{"compound": "MgZnSe2", "space_group": "#160", "method": "MACE-MPA-0+D3(BJ) (machine-learned potential)", "lowest zone-center optical phonon frequency (negative if imaginary) [cm⁻¹]": 39.79}
{"compound": "AlCu", "space_group": "#123", "system": "biaxial ε_∥ = -2%, (110) plane", "method": "GGA-PBEsol", "lowest zone-center optical phonon frequency (negative if imaginary) [cm⁻¹]": 240.6}